First-principles data

1. 4H-CSi, Na$_{i}$ center, polytype 4H, defect charge +1, excl. free-carrier scattering, directional avg.: PBEsol (partly with r²SCAN force constants) + T-matrix and Boltzmann transport (remark: the same calculation in r2SCAN missed its lab check on dopants that give free carriers; the defect's scattering is probably a little low; from a small supercell, whose images affect the defect strongly) defect concentration for a 10% reduction in lattice thermal conductivity at room temperature 1.5e+19 cm⁻³, defect concentration for a 50% reduction in lattice thermal conductivity at room temperature 2.8e+20 cm⁻³